{"formula": "manganese aluminum (MnAl)", "sg": "Pm-3m", "case": "Re_{Al} defect, 1 in 16", "xc": "PBEsol", "substitution energy [eV]": 0.18}
{"formula": "WRh", "sg": "P-1", "xc": "HSE06", "N(E) within ~0.4 eV of EF [states/eV per atom]": 0.604}
{"formula": "ZrAg2In", "sg": "Fm-3m", "case": "neutral In vacancy, 32-atom cell", "xc": "r2SCAN", "N(E) within ~0.4 eV of EF [states/eV per atom]": 0.370}
{"formula": "(11-20)-oriented Ge2Si7C surface", "sg": "R3m", "case": "5.6 Å film", "xc": "vdW-DF", "vacuum work function [eV]": 4.94}